Formula; Case; Theory; Remark; O 1s BE (vs. E_vac of the adsorbate-free surface, one-point calibration to experiment) [eV]; O 1s core-level shift with respect to the substrate line [eV]
bare a-InGaZnO₄ surface; "O atom (bonded to H and C, and to Zn of the surface; donating an H bond to O) of intact adsorbed iPrOH, surface concentration Γ = 0.86 nm⁻²"; PBEsol ΔSCF on r2SCAN+rVV10 geometries; "its lab check passed, but had no case like this; one small patch, and a learned potential made the glass"; 538.66; 2.58